Calculated properties

Compound	Symmetry	Theory	Result
LiCaMgSiN3	C2/m	DFT-r2SCAN	shortest Si–N bond length 1.72 Å; shortest Li–N bond length 2.01 Å; shortest Mg–N bond length 2.06 Å; shortest Ca–N bond length 2.49 Å
Be(H2PO2)2	P41212	r²SCAN+rVV10	shortest H–P bond length 1.40 Å; shortest P–O bond length 1.51 Å; shortest Be–O bond length 1.61 Å